crystal	space group	system	functional	remark	result
alpha-quartz silicon(IV) oxide	-	Zr-C pair (ZrSi–CO), charge +2, atom: Zr with 5 O at 1.88 to 2.57 Å and 1 C at 2.24 Å, part of the defect	r2SCAN	-	QTAIM atomic charge of Zr in the ground state 2.52 e
aqueous Ge(OH)2F-SiH3 + HF2⁻ reaction (Ge–Si cleavage, SiGe cluster model)	-	3 added explicit waters, c(etchant) = 1 mol/L, along the associative path	LC-ωPBE-D3(BJ)/SMD//B3LYP-D4	this method missed its lab check; the change with temperature is unreliable; B3LYP-D4 and ωB97M-V disagree, so the saddle may be misplaced; ωB97M-V's barriers for Ge and SiGe are far above those from measured etch rates	log₁₀(k_TST/s⁻¹) per bond (80 °C, [etchant] = 1 M) -14.4
O vacancy with 2 added H atoms near the amorphous Al2O3/amorphous InGaZn4O7 interface	-	a-Al2O3 side of interface 1, d = 1.9 Å	HSE06	one site in one model; a lower structure may be missing; not checked against measurements	H binding energy, positive when bound, referenced to 2 separate H_i 4.5 Å into a-Al2O3, EF at the CBM of a-InGaZn4O7 -1.45 eV
a-InGaZnO4 (cooling rate 270 K/ps)	-	Ga atom (bonded to 4 O; 3.98 Å from the defect) at interstitial H (charge -1; as H on metal; nearest metals Ga at 1.7 Å, Zn at 1.8 Å, Zn at 2.6 Å, In at 3.0 Å and Ga at 3.1 Å)	HSE06 on r2SCAN geometries	such values missed their lab check; a learned potential made the glass; usually not the lowest form at this charge	⁷¹Ga NMR quadrupolar coupling parameter C_Q 35.9 MHz
Nb3Al2C (niobium aluminum carbide)	P4132, no. 213	r2SCAN-relaxed structure	HSE06 + Boltzmann transport with a constant relaxation time	the same calculation in r2SCAN missed its lab check on Hall coefficients for a constant mean free path	ordinary Hall coefficient for ωcτ ≪ 1 at 295 K (RH < 0 for electrons) -8.47 ×10⁻¹⁰ m³/C
gaseous tBuBr⁻	-	doublet, in loosely held pieces, anion of: tert-butyl bromide	ωB97X-D3(BJ)	-	distance between the closest pair of carbon and hydrogen atoms 1.104 Å; shortest C-C distance 1.498 Å; distance between the closest pair of carbon and bromine atoms 3.892 Å
Mo	Im-3m	free-standing 0.79 nm diameter [110] nanowire, 14 atoms per repeat	PBEsol on rescaled r2SCAN geometries	this method missed its lab check on elements' work functions	electron work function 3.89 eV
cubic perovskite SrNbO3	-	r2SCAN-relaxed structure	r2SCAN + SOC	-	specific Sharvin conductance, (001) plane 0.450 ×10¹⁵ S/m²; specific Sharvin conductance, (110) plane 0.511 ×10¹⁵ S/m²; specific Sharvin conductance, (111) plane 0.530 ×10¹⁵ S/m²